Computed values

Q: What does PET-OMAD-S (machine-learned potential) give for trigonal CHfNNb (P3m1, No. 156)?
A: The modulus of rigidity (Hill average) is 146.7 GPa, the modulus of elasticity (Hill average) is 371.4 GPa, the elastic tensor component C11 is 486.0 GPa, the elastic tensor component C12 is 175.2 GPa, the elastic tensor component C13 is 132.3 GPa and the elastic tensor component C33 is 529.4 GPa.

Experiment gives ZnO (wurtzite, P63mc) a shear modulus of 44 GPa (ceramic) and a Young's modulus of 124 GPa.
Q: What does PBEsol+D3 give for ZnO (P42/mnm)?
A: The modulus of rigidity (Hill average) is 28.39 GPa, the modulus of elasticity (Hill average) is 79.82 GPa, the elastic tensor component C11 is 146.2 GPa, the elastic tensor component C12 is 121.3 GPa and the elastic tensor component C13 is 141.1 GPa.